According to r2SCAN, Ta4RuC2 (Cmcm) has an interband ε2 (3 eV) of 17 and an interband ε2 (5 eV) of 14.

According to r2SCAN, La₃Mg₂Au₂Si₄ (Immm) has an interband ε2 (0.5 eV) of 21, an interband ε2 (0.75 eV) of 22, an interband ε2 (1 eV) of 17, an interband ε2 (1.25 eV) of 20, an interband ε2 (1.5 eV) of 20 and an interband ε2 (2 eV) of 21.

According to r2SCAN, Zr₃Pd₄Ga₄ (Immm) has an interband ε2 (0.5 eV) of 77, an interband ε2 (0.75 eV) of 55, an interband ε2 (1 eV) of 40, an interband ε2 (1.25 eV) of 27, an interband ε2 (1.5 eV) of 22 and an interband ε2 (2 eV) of 19.

At the r2SCAN level, LaAl₄ (I4/mmm) shows an interband ε2 (3 eV) of 20 and an interband ε2 (5 eV) of 7.0.

At the r2SCAN level, BaCaMg2Si2 (P-3m1) shows an interband ε2 (3 eV) of 15 and an interband ε2 (5 eV) of 6.2.

According to r2SCAN, Sr₂Mg₃GaSn₄ (P4̄m2) has an interband ε2 (3 eV) of 19 and an interband ε2 (5 eV) of 4.5.

According to r2SCAN, Y₂VMoSi₂C (Cm) has an interband ε2 (3 eV) of 13 and an interband ε2 (5 eV) of 9.0.

At the r2SCAN level, CaGaAl (P6̄m2) shows an interband ε2 (0.5 eV) of 8.7, an interband ε2 (0.75 eV) of 7.2, an interband ε2 (1 eV) of 2.7, an interband ε2 (1.25 eV) of 1.4, an interband ε2 (1.5 eV) of 8.6 and an interband ε2 (2 eV) of 29.

According to r2SCAN, Sc₃Ag₄Al₂ (C2/m) has an interband ε2 (3 eV) of 7.8 and an interband ε2 (5 eV) of 8.0.

At the r2SCAN level, MgHf2ZrRh4 (R-3m) shows an interband ε2 (3 eV) of 13 and an interband ε2 (5 eV) of 13.

At the r2SCAN level, Co3Ga3Ge (R-3m) shows an interband ε2 (0.5 eV) of 33, an interband ε2 (0.75 eV) of 15, an interband ε2 (1 eV) of 17, an interband ε2 (1.25 eV) of 17, an interband ε2 (1.5 eV) of 18 and an interband ε2 (2 eV) of 13.

According to r2SCAN, V₂CoNi (P4/mmm) has an interband ε2 (0.5 eV) of 55, an interband ε2 (0.75 eV) of 47, an interband ε2 (1 eV) of 49, an interband ε2 (1.25 eV) of 46, an interband ε2 (1.5 eV) of 37 and an interband ε2 (2 eV) of 31.

According to r2SCAN, Hf₄Rh₃Zn (I4/mmm) has an interband ε2 (0.5 eV) of 75, an interband ε2 (0.75 eV) of 51, an interband ε2 (1 eV) of 46, an interband ε2 (1.25 eV) of 31, an interband ε2 (1.5 eV) of 21 and an interband ε2 (2 eV) of 12.

According to r2SCAN, Mg₂Au₄ZnGe (R3̄m) has an interband ε2 (0.5 eV) of 66, an interband ε2 (0.75 eV) of 59, an interband ε2 (1 eV) of 49, an interband ε2 (1.25 eV) of 41, an interband ε2 (1.5 eV) of 41 and an interband ε2 (2 eV) of 30.

At the r2SCAN level, CaCo₂Ga (R3̄m) shows an interband ε2 (3 eV) of 9.3 and an interband ε2 (5 eV) of 4.0.

At the r2SCAN level, ErCuSi (P63/mmc) shows an interband ε2 (3 eV) of 7.2 and an interband ε2 (5 eV) of 11.